Calculated properties

formula & case & functional & remark & result \\
\hline
gas-phase oxidative addition RhCp + HF → RhHCpF & - & r²SCAN-D4//ωB97X-D3(BJ) & the same calculation in ωB97M-V missed its lab check on activation energies & activation enthalpy at 298 K (from separated reactants, triplet path) -7.9 kJ/mol \\
protolytic elimination of HCl from SiH$_{2}$Cl$_{2}$ + CH$_{3}$SH to form SiH$_{2}$ClSCH$_{3}$ in the gas phase & - & CCSD(T)//ωB97X-D3(BJ) & the same calculation in ωB97M-V missed its lab check on activation energies; part of the path wasn't followed, so the barrier may be higher & activation enthalpy at 298 K (from separated reactants, singlet path) 104.4 kJ/mol \\
protolytic elimination of CH$_{4}$ from Ga(CH$_{3}$)I$_{2}$ + HI to form GaI$_{3}$ in the gas phase & - & PBE0-D3(BJ)//ωB97X-D3(BJ) & the same calculation in ωB97M-V missed its lab check on activation energies & activation enthalpy at 298 K (from separated reactants, singlet path) 35.3 kJ/mol \\
gas-phase reaction CH2CCHNH2 → CHCCHNH + H2 & - & CCSD(T)//PBE0-D3(BJ) & the same calculation in ωB97M-V missed its lab check on main-group barriers & activation enthalpy at 298 K (one step) 291.4 kJ/mol \\
exchange reaction In(CH$_{3}$)$_{3}$(g) + SiCl(CH$_{3}$)$_{3}$(g) → In(CH$_{3}$)$_{2}$Cl(g) + Si(CH$_{3}$)$_{4}$(g) & - & r²SCAN-D4//ωB97X-D3(BJ) & not checked against measurements & activation enthalpy at 298 K (from separated reactants, singlet path) 118.0 kJ/mol \\
gas-phase CH$_{4}$ activation by Co(CH$_{2}$CHCH$_{2}$)(CO)$_{2}$ through oxidative addition to yield CoH(CH$_{2}$CHCH$_{2}$)(CH$_{3}$)(CO)$_{2}$ & - & r²SCAN-D4//ωB97X-D3(BJ) & the same calculation in ωB97M-V missed its lab check on activation energies & activation enthalpy at 298 K (from separated reactants, singlet path) 104.9 kJ/mol \\
protolytic elimination of HF from TaF$_{5}$ + HBr to form TaBrF$_{4}$ in the gas phase & - & PW6B95-D3(BJ)//ωB97X-D3(BJ) & the same calculation in ωB97M-V missed its lab check on activation energies; the saddle lies below the separated products & activation enthalpy at 298 K (from separated reactants, singlet path) 22.1 kJ/mol \\
protolytic elimination of HF from TaH$_{2}$F$_{3}$ + H$_{2}$ to form TaH$_{3}$F$_{2}$ in the gas phase & - & ωB97M-V//ωB97X-D3(BJ) & this method missed its lab check on activation energies; the saddle lies below the separated products & activation enthalpy at 298 K (from separated reactants, singlet path) 136.8 kJ/mol \\
gas-phase oxidative addition Mo(EtCp)2 + H2 → MoH2(EtCp)2 & - & r²SCAN-D4//ωB97X-D3(BJ) & the same calculation in ωB97M-V missed its lab check on activation energies & activation enthalpy at 298 K (from separated reactants, triplet path) 54.5 kJ/mol \\
gas-phase reaction CH3CH2NH2 → C2H4 + NH3 & - & r²SCAN+rVV10//PBE0-D3(BJ) & the same calculation in ωB97M-V missed its lab check on main-group barriers & activation enthalpy at 298 K (one step) 270.2 kJ/mol \\
protolytic elimination of HCl from SnCl$_{3}$I + HI to form SnCl$_{2}$I$_{2}$ in the gas phase & - & r²SCAN-D4//ωB97X-D3(BJ) & the same calculation in ωB97M-V missed its lab check on activation energies & activation enthalpy at 298 K (from separated reactants, singlet path) 51.5 kJ/mol \\
silylation channel of the gas-phase ScCl$_{3}$ + Si$_{2}$Cl$_{6}$ reaction leading to Sc(SiCl$_{3}$)Cl$_{2}$ + SiCl$_{4}$ & - & ωB97M-V//ωB97X-D3(BJ) & not checked against measurements & activation enthalpy at 298 K (from separated reactants, singlet path) 64.6 kJ/mol \\
protolytic elimination of HCl from MoCl$_{5}$ + CH$_{3}$CH$_{2}$OH to form Mo(CH$_{3}$CH$_{2}$O)Cl$_{4}$ in the gas phase & - & r²SCAN-D4//ωB97X-D3(BJ) & the same calculation in ωB97M-V missed its lab check on activation energies & activation enthalpy at 298 K (from separated reactants, doublet path) -20.2 kJ/mol \\
gas-phase reaction Hf(CH3O)(MeCp)2(CH3) + cyclo[OSiH2OSiH2OSiH2] → Hf(OSiH2OSiH2OSiH2(cyclo[C(CH3)CHCHCHCH]))(CH3O)(MeCp)(CH3) & second reactant: a molecular model of a siloxane ring of three Si; surface modeled: silica & ωB97M-V//ωB97X-D3(BJ) & not checked against measurements; a far lower saddle may exist & activation enthalpy at 298 K (from separated reactants, singlet path) 156.3 kJ/mol \\
protolytic elimination of HF from ZrF$_{3}$I + HI to form ZrF$_{2}$I$_{2}$ in the gas phase & - & PBE0-D3(BJ)//ωB97X-D3(BJ) & the same calculation in ωB97M-V missed its lab check on activation energies; the saddle lies below the separated products & activation enthalpy at 298 K (from separated reactants, singlet path) 25.3 kJ/mol \\
the gas-phase ligand exchange TiF4 + BBr3 → TiBrF3 + BBr2F & - & ωB97M-V//ωB97X-D3(BJ) & not checked against measurements & activation enthalpy at 298 K (from separated reactants, singlet path) 14.6 kJ/mol \\
exchange reaction SiH$_{2}$I$_{2}$(g) + SiH(CH$_{3}$)$_{3}$(g) → SiH$_{3}$I(g) + SiI(CH$_{3}$)$_{3}$(g) & - & CCSD(T)//ωB97X-D3(BJ) & not checked against measurements; part of the path wasn't followed, so the barrier may be higher; its basis overbinds saddles with such heavy atoms, so the barrier is probably too low & activation enthalpy at 298 K (from separated reactants, singlet path) 141.6 kJ/mol \\
the gas-phase protolysis TiBr2I2 + HI → TiBrI3 + HBr & - & PBE0-D3(BJ)//ωB97X-D3(BJ) & the same calculation in ωB97M-V missed its lab check on activation energies & activation enthalpy at 298 K (from separated reactants, singlet path) 45.1 kJ/mol \\
gas-phase oxidative addition Cu(hfac) + CH3OH → CuH(CH3O)(hfac) & hfac: hexafluoroacetylacetonate & r²SCAN-D4//ωB97X-D3(BJ) & the same calculation in ωB97M-V missed its lab check on activation energies; the saddle lies below the product & activation enthalpy at 298 K (from separated reactants, singlet path) 34.6 kJ/mol \\
gas-phase oxidative addition Ir(hfac)(CO) + N2H4 → Ir(hfac)(NH2)2(CO) & hfac: hexafluoroacetylacetonate & PW6B95-D3(BJ)//ωB97X-D3(BJ) & the same calculation in ωB97M-V missed its lab check on activation energies; spin-contaminated & activation enthalpy at 298 K (from separated reactants, singlet path) -16.5 kJ/mol \\
exchange reaction GeCl$_{4}$(g) + In(CH$_{3}$)$_{3}$(g) → GeCl$_{3}$CH$_{3}$(g) + In(CH$_{3}$)$_{2}$Cl(g) & - & ωB97M-V//ωB97X-D3(BJ) & not checked against measurements & activation enthalpy at 298 K (from separated reactants, singlet path) 63.4 kJ/mol \\
the gas-phase ligand exchange AlH(CH3)2 + GeH4 → AlH2(CH3) + GeH3CH3 & - & PBE0-D3(BJ)//ωB97X-D3(BJ) & not checked against measurements & activation enthalpy at 298 K (from separated reactants, singlet path) 98.0 kJ/mol \\
gas-phase abstraction pathway from Zn(C$_{2}$H$_{5}$)$_{2}$ + CH$_{3}$ to Zn(C$_{2}$H$_{4}$)(C$_{2}$H$_{5}$) + CH$_{4}$ & - & ωB97M-V//ωB97X-D3(BJ) & this method missed its lab check on activation energies & activation enthalpy at 298 K (from separated reactants, doublet path) 42.6 kJ/mol \\
silylation channel of the gas-phase CuI + SiHCl$_{3}$ reaction leading to Cu(SiCl$_{3}$) + HI & - & PBE0-D3(BJ)//ωB97X-D3(BJ) & not checked against measurements; the saddle lies below the separated products & activation enthalpy at 298 K (from separated reactants, singlet path) 58.1 kJ/mol \\
gas-phase oxidative addition IrCp + NH3 → IrH(NH2)Cp & - & PBE0-D3(BJ)//ωB97X-D3(BJ) & the same calculation in ωB97M-V missed its lab check on activation energies; strong spin-orbit coupling is left out & activation enthalpy at 298 K (from separated reactants, triplet path) -83.3 kJ/mol \\
protolytic elimination of HCl from MoCl$_{3}$F + HF to form MoCl$_{2}$F$_{2}$ in the gas phase & - & ωB97M-V//ωB97X-D3(BJ) & this method missed its lab check on activation energies & activation enthalpy at 298 K (from separated reactants, triplet path) 34.5 kJ/mol \\
gas-phase protolysis NbH3Cp2 + HCOOH → NbH2(HCOO)Cp2 + H2 & - & PBE0-D3(BJ)//ωB97X-D3(BJ) & the same calculation in ωB97M-V missed its lab check on activation energies & activation enthalpy at 298 K (from separated reactants, singlet path) 91.1 kJ/mol \\
exchange reaction GeCl$_{4}$(g) + SiF$_{4}$(g) → GeCl$_{3}$F(g) + SiClF$_{3}$(g) & - & PW6B95-D3(BJ)//ωB97X-D3(BJ) & not checked against measurements & activation enthalpy at 298 K (from separated reactants, singlet path) 161.4 kJ/mol \\
the gas-phase silylation Co(CH2CHCH2)(CO)3 + SiHCl3 → Co(SiCl3)(CO)3 + CH3CHCH2 & - & PW6B95-D3(BJ)//ωB97X-D3(BJ) & not checked against measurements; part of the path wasn't followed, so the barrier may be higher & activation enthalpy at 298 K (from separated reactants, singlet path) 75.8 kJ/mol \\
the gas-phase oxidative addition Mo(EtCp)2 + CH3CH2I → Mo(C2H5)(EtCp)2I & - & r²SCAN-D4//ωB97X-D3(BJ) & the same calculation in ωB97M-V missed its lab check on activation energies; backside and radical paths weren't searched & activation enthalpy at 298 K (from separated reactants, singlet path) 33.9 kJ/mol \\
the gas-phase oxidative addition IrCl3 + CH3CH2I → Ir(C2H5)Cl3I & - & r²SCAN-D4//ωB97X-D3(BJ) & the same calculation in ωB97M-V missed its lab check on activation energies; part of the path wasn't followed, so the barrier may be higher; strong spin-orbit coupling is left out; backside and radical paths weren't searched & activation enthalpy at 298 K (from separated reactants, singlet path) -39.5 kJ/mol \\
protolytic elimination of HF from SiF(OH)$_{3}$ + H$_{2}$O to form Si(OH)$_{4}$ in the gas phase & - & ωB97M-V//ωB97X-D3(BJ) & this method missed its lab check on activation energies & activation enthalpy at 298 K (from separated reactants, singlet path) 89.6 kJ/mol \\